First-principles data

[LDA] parallel bilayer of WSi2N4 midway between AbBcBbA BcCaCcB and AbBcBbA CaAbAaC stacking, 4 GPa out-of-plane compression, bottom-to-top site notation, anions capitalized (remark: not checked against measurements): energy (enthalpy) relative to AbBcBbA BcCaCcB stacking = 25.88 meV per unit cell, interlayer gap Δz between the interfacial atomic planes = 2.767 Å